crystal, system, theory, remark, result
Ru(EtCp)(dmpd) adsorbed on Ru(10-15) precovered with 5.9 CO per nm², "1.69 nm² cell, dmpd: 2,4-dimethylpentadienyl", optB88-vdW//rev-vdW-DF2, the same calculation in rev-vdW-DF2 missed its lab check on clean surfaces, adsorbate binding energy (negative = attractive) -3.69 eV; coverage-induced change in adsorption energy from the clean surface (positive if weaker) 0.49 eV
H2* on Al-terminated NiAl(100), -, rev-vdW-DF2, this method missed its lab check, adsorbate binding energy (negative = attractive) -0.04 eV
SiH3CH3 adsorbed on Co/Si-terminated CoSi(100) precovered with 2.6 acac per nm², "1.56 nm² cell, acac: acetylacetonate", RPBE//rev-vdW-DF2, the same calculation in rev-vdW-DF2 missed its lab check on clean surfaces, adsorbate binding energy (negative = attractive) 0.14 eV
CH3 adsorbate on Ir(111) with a preadsorbed Me-amd density of 2.5 nm⁻², "1.61 nm² cell, Me-amd: N,N'-dimethylacetamidinate", rev-vdW-DF2, this method missed its lab check on clean surfaces, adsorbate binding energy (negative = attractive) -2.19 eV